Calculated properties

- TiCuBaTe3 (#63), (011) face: PBEsol γ_surf 0.3 J/m^2
- AlPO4 (aluminum phosphate) (#4), (101) face: r²SCAN γ_surf 0.7 J/m^2
- Pd2V (#15), (31-2) face: r²SCAN γ_surf 1.8 J/m^2
- B20 nickel monosilicide, (100) face, treated as non-magnetic: r²SCAN γ_surf 0.9 J/m^2
- ZrZnN2 (#141), (101) face: r²SCAN γ_surf 1.2 J/m^2
- Zn2SiO4 (P4122), (110) surface: r²SCAN γ_surf 1.2 J/m^2
- Al3O3N (R-3m), (11-20) surface: r²SCAN γ_surf 2.5 J/m^2
- hexagonal Laves phase Fe2Nb, (21-30) face: r²SCAN γ_surf 2.8 J/m^2